Computed values

At the vdW-DF-cx level, SnIn₃Ag₁₀Sb₂ (space group Pm, monoclinic) shows a density of states within about 0.4 eV of the Fermi level of 0.325 states/eV per atom.

According to r2SCAN, a neutral copper-site vacancy (6-fold site) in Cu₃Mn₃Se₈ (space group R3̄m, rhombohedral) (28 atoms/cell) has a density of states within about 0.4 eV of the Fermi level of 0.512 states/eV per atom, a spin polarisation near the Fermi level of 40.33 %, a net spin moment of the cell of 17.18 μB and a largest spin moment on one atom of 3.588 μB.

According to r2SCAN, PtRu₂Nb (space group P4/mmm, tetragonal) has a density of states within about 0.4 eV of the Fermi level of 0.725 states/eV per atom.

At the r2SCAN+rVV10 level, zinc substituting for cobalt in AlCoIrMg (space group F4̄3m, cubic) (1 out of 8) shows a density of states within about 0.4 eV of the Fermi level of 0.299 states/eV per atom, a spin polarisation near the Fermi level of -10.38 %, a net spin moment of the cell of 1.456 μB and a largest spin moment on one atom of 1.439 μB.

According to HSE06, silver substituting for platinum in PtHf₆Ge₂ (space group P31m, trigonal) (1 out of 6) has a density of states within about 0.4 eV of the Fermi level of 0.596 states/eV per atom.

At the HSE06 level, a hafnium substitutional in Pd (space group Fm3̄m, cubic) (1 out of 27) shows a density of states within about 0.4 eV of the Fermi level of 1.138 states/eV per atom.

At the PBEsol level, a neutral Ne interstitial in AgAl (space group P21/m) (32-atom cell) shows a density of states within about 0.4 eV of the Fermi level of 0.232 states/eV per atom.

According to HSE06, V2CoNi2Si4 (space group P3m1) has a density of states within about 0.4 eV of the Fermi level of 0.278 states/eV per atom, a spin polarisation near the Fermi level of -30.94 % and a largest spin moment on one atom of 1.149 μB.